Calculated properties

r²SCAN+rVV10 predicts that Mg/Si co-substituted GaN in the layered hexagonal phase, kept flat, with cation-site fractions of 8.33% and 8.33%, respectively (wz (0001) in-plane lattice, ε∥ = +2%, 1 SQS, Ga40Mg4Si4N48) has a mean atomic charge of Ga from Bader analysis of 1.70 e, a mean atomic charge of Mg from Bader analysis of 1.70 e, a mean atomic charge of Si from Bader analysis of 3.13 e and a mean atomic charge of N from Bader analysis of -1.82 e.

r²SCAN+rVV10 predicts that layered hexagonal (held flat) GaN with In on 8.33% of the cation sites (clamped to the wurtzite phase's (0001) plane at -3% biaxial strain, one quasi-random Ga44In4N48 cell) has a mean atomic charge of Ga from Bader analysis of 1.64 e, a mean atomic charge of In from Bader analysis of 1.61 e and a mean atomic charge of N from Bader analysis of -1.64 e.